DFT results

WMoTe2Se2, sheet by PBEsol => mean distance to the nearest neighbour 2.580 Å, height between the outermost atoms 3.752 Å, lattice constant a 3.375 Å, lattice constant b 5.823 Å, mean distance from Se to its 3 nearest neighbours 2.523 Å, mean distance from Te to its 3 nearest neighbours 2.703 Å
RuNiSi2, (110)-oriented slab, approx. thickness 8 Å, V instead of the outermost Ru by PBEsol => mean distance to the nearest neighbour 2.404 Å, height between the outermost atoms 6.282 Å, distance from a replaced site to the nearest atom of the rest of the film 2.488 Å
Ti in P6/mmm, (0001) surface, 9.3 Å film by PBEsol => mean distance to the nearest neighbour 2.618 Å, distance between the film's outermost nuclei 8.103 Å, shortest distance between two atoms 2.606 Å
cesium triiodide (CsI3) in No. 62, (001) face, slab thickness = 5.2 Å by PBE => mean distance to the nearest neighbour 3.186 Å, distance between the film's outermost nuclei 5.476 Å, shortest distance between two atoms 2.893 Å
(001) Ni3In2Bi2 surface in No. 12, slab thickness = 10.2 Å by PBEsol => mean distance to the nearest neighbour 2.569 Å, distance between the film's outermost nuclei 8.063 Å, shortest distance between two atoms 2.535 Å
(11-20) ScAlN2 surface in No. 187, slab thickness = 5.2 Å by LDA => mean distance to the nearest neighbour 1.946 Å, distance between the film's outermost nuclei 3.658 Å, shortest distance between two atoms 1.847 Å
Cu in Fm-3m, (001) surface, 10.7 Å film by PBEsol => mean distance to the nearest neighbour 2.509 Å, distance between the film's outermost nuclei 8.882 Å, shortest distance between two atoms 2.498 Å
(11-20) CoNiCu surface in No. 156, slab thickness = 3.7 Å by PBEsol => mean distance to the nearest neighbour 2.335 Å, distance between the film's outermost nuclei 2.445 Å, shortest distance between two atoms 2.170 Å
(010) HfSnO4 surface in No. 11, slab thickness = 5.2 Å by PBE => mean distance to the nearest neighbour 2.034 Å, distance between the film's outermost nuclei 4.484 Å, shortest distance between two atoms 1.988 Å
(110) LiAgF2 surface in No. 122, slab thickness = 9.2 Å by PBE => mean distance to the nearest neighbour 1.933 Å, distance between the film's outermost nuclei 8.123 Å, shortest distance between two atoms 1.781 Å
(010) AuCuSn8 surface in No. 21, slab thickness = 11.8 Å by PBE => mean distance to the nearest neighbour 2.783 Å, distance between the film's outermost nuclei 8.721 Å, shortest distance between two atoms 2.732 Å
(010) WRuO4 surface in No. 65, slab thickness = 13.7 Å by PBEsol => mean distance to the nearest neighbour 1.948 Å, distance between the film's outermost nuclei 13.02 Å, shortest distance between two atoms 1.927 Å
(11-20) HgZnSSe surface in No. 160, slab thickness = 4.1 Å by PBEsol => mean distance to the nearest neighbour 2.341 Å, distance between the film's outermost nuclei 2.490 Å, shortest distance between two atoms 2.263 Å
Pb2SSe in R-3m, (10-10) surface, 4.9 Å film by PBEsol => mean distance to the nearest neighbour 2.774 Å, distance between the film's outermost nuclei 3.531 Å, shortest distance between two atoms 2.677 Å
(11-20) O3-type sodium cobalt oxide surface, slab thickness = 4.4 Å by PBE => mean distance to the nearest neighbour 1.976 Å, distance between the film's outermost nuclei 3.553 Å, shortest distance between two atoms 1.804 Å
(001) Ta3GeSi5 surface in No. 5, slab thickness = 13.3 Å by PBE => mean distance to the nearest neighbour 2.573 Å, distance between the film's outermost nuclei 11.47 Å, shortest distance between two atoms 2.550 Å
(100) YAlSi surface in No. 63, slab thickness = 8.0 Å by PBEsol => mean distance to the nearest neighbour 2.689 Å, distance between the film's outermost nuclei 6.035 Å, shortest distance between two atoms 2.601 Å
WMoSe4 in No. 59, two-dimensional (2D) nanosheet, layer count 2 by rev-vdW-DF2 => mean distance to the nearest neighbour 2.538 Å, height between the outermost atoms 9.921 Å, mean spacing of the layers 6.564 Å
MgSb2 in P21/m, (100) surface, 9.1 Å film by PBEsol => mean distance to the nearest neighbour 2.888 Å, distance between the film's outermost nuclei 8.230 Å, shortest distance between two atoms 2.861 Å
Co2GaAs, (001)-oriented slab, film thickness ~9 Å, plane indexed on the ordered lattice, Pt replacing the outermost Co atoms by PBE (remark: doubtful) => mean distance to the nearest neighbour 2.389 Å, height between the outermost atoms 8.118 Å, distance from a replaced site to the nearest atom of the rest of the film 2.447 Å
(010) orthorhombic magnesium silicon nitride surface in No. 33, slab thickness = 6.5 Å by r2SCAN => mean distance to the nearest neighbour 1.767 Å, distance between the film's outermost nuclei 5.244 Å, shortest distance between two atoms 1.635 Å
tantalum dioxide (TaO2) in No. 141, (110) face, slab thickness = 5.7 Å by r2SCAN => mean distance to the nearest neighbour 1.912 Å, distance between the film's outermost nuclei 4.639 Å, shortest distance between two atoms 1.857 Å
(110) CsCl-type ScRu surface, slab thickness = 9.1 Å by PBE => mean distance to the nearest neighbour 2.723 Å, distance between the film's outermost nuclei 6.715 Å, shortest distance between two atoms 2.722 Å
(010) VWSi4 surface in No. 65, slab thickness = 11.7 Å by PBEsol => mean distance to the nearest neighbour 2.523 Å, distance between the film's outermost nuclei 10.20 Å, shortest distance between two atoms 2.486 Å